1. Al9Nb2Zr4Mg2Sc2 [P-6m2]: r²SCAN G 84 GPa, Young modulus 200 GPa
2. Gd2FeN3 [Immm]: r²SCAN net magnetic moment μ 0.0 Bohr magnetons per atom
3. Bi3SbS6 [Pmc21]: r²SCAN+rVV10 G 17 GPa, Young modulus 43 GPa
4. KMg4As3 [P4/mmm]: r²SCAN average volume per atom 25 Å^3/atom